Simulation summary

r2SCAN+D3(BJ) gives 1T-platinum(IV) sulfide (under +6.75% shear between [112̄0] and [0001]) (remark: doubtful) a hole effective mass (harmonic mean over directions) of 0.473 m_e.